{"formula": "CsTlIn2Te4", "sg": "C2/c", "xc": "r2SCAN+rVV10", "density [g/cm³]": 5.47, "energy above competing phases [meV/atom]": 41, "cohesive energy [eV/atom]": 2.96}
{"formula": "BaCdTi₂O₆", "sg": "Fm-3m", "case": "(100)-oriented surface", "xc": "r2SCAN meta-GGA", "remark": "perhaps lowered by a distortion", "surface energy [J/m2]": 0.87}
{"formula": "BaScSi", "sg": "P4/nmm", "xc": "r2SCAN+rVV10", "largest atomic moment [μB]": 0.30, "magnetisation [T]": 0.10, "size of the spin polarisation at Fermi level [%]": 14, "lead of parallel spins over the best other order [meV per magnetic atom]": 15}
{"formula": "6R-CaSi₂", "sg": "R-3m", "xc": "r2SCAN+rVV10", "formation energy [eV/atom]": -0.44, "measured": "formation enthalpy -151.04 kJ/mol, or -0.52181 eV/atom"}
{"formula": "CaInSi", "sg": "P3m1", "case": "(01-12)-oriented surface", "xc": "r2SCAN meta-GGA", "remark": "perhaps lowered by a distortion", "surface energy [J/m2]": 0.63}
{"formula": "CuCoO₂ delafossite", "xc": "r2SCAN+U+rVV10", "shear modulus [GPa]": 79, "Young's modulus [GPa]": 210}
{"formula": "VNiB₃", "sg": "Cmcm", "xc": "r2SCAN meta-GGA", "shear modulus [GPa]": 186, "Young's modulus [GPa]": 460}
{"formula": "Cu₂ScO₄", "sg": "C2/c", "xc": "r2SCAN+U", "remark": "without scattering by spins", "lattice thermal conductivity along a at 300 K by the Boltzmann equation in r2SCAN+U [W/(m K)]": 15.08, "lattice thermal conductivity along b at 300 K by the Boltzmann equation in r2SCAN+U [W/(m K)]": 11.42, "lattice thermal conductivity along c at 300 K by the Boltzmann equation in r2SCAN+U [W/(m K)]": 15.48, "lattice thermal conductivity in its best direction at 300 K by the Boltzmann equation in r2SCAN+U [W/(m K)]": 15.82, "mean lattice thermal conductivity with one isotope of each element at 300 K by the Boltzmann equation in r2SCAN+U [W/(m K)]": 13.42}
{"formula": "Li₂BaSn₂Te₄", "sg": "R-3m", "xc": "r2SCAN meta-GGA", "electronic permittivity by r2SCAN": 10.12}
{"formula": "Ca₄LaBiTa₂O₁₂", "sg": "P1", "xc": "r2SCAN meta-GGA", "bulk modulus [GPa]": 129}
{"formula": "elpasolite Cs₂KCrF₆", "xc": "r2SCAN meta-GGA", "remark": "the magnetic order is undecided", "net magnetic moment [μB/atom]": 0.30}
{"formula": "Na₂LiAu₂Sn₂", "sg": "P-4m2", "xc": "r2SCAN, from the optical spectrum", "plasma energy of the free electrons [eV]": 5.58}